First-principles data

Compound	Symmetry	System	Theory	Result
Ca3 Cu1 Pd1	-	film with its surfaces parallel to the (010) planes, film thickness ~8 Å, plane indexed on the ordered lattice	WC	work function φ 2.06 eV
Al2 Ge1 S1	I-42d	(110) surface, thickness t = 7.9 Å	r²SCAN	E_surf 0.77 J/m²
NbW2MoS8	Pmm2	neutral W vacancy (site 1 of 2), 24-atom cell	optB88-vdW	density of states within about 0.4 eV of the Fermi energy 0.565 states/eV per atom
Mo3 Nb1 S3 Se5	Cm	Te atom occupying a Se lattice site (Te_{Se}) (site 3 of 5), sublattice concentration 1/10	r2SCAN+D3(BJ)	density of states within about 0.4 eV of the Fermi energy 0.325 states/eV per atom
Al1 As2 Ga5 P4	Cm	(010) surface, thickness t = 17.5 Å	LDA	ionization energy 5.42 eV
SnPtO4	C2/m	sheet, 3 layers	rVV10	electron affinity 5.65 eV
As1 Ca1 Pt1	P-6m2	(11-20) surface, thickness t = 6.3 Å	r²SCAN	nearest-neighbor distance averaged over all atoms 2.607 Å; extent of the slab's atomic coordinates along the surface normal 4.717 Å; minimum nearest-neighbour distance 2.363 Å
Si1 Zr2	I4/mcm	Bi atom occupying a Si lattice site (Bi_{Si}), sublattice concentration 1/8	LDA	density of states within about 0.4 eV of the Fermi energy 0.565 states/eV per atom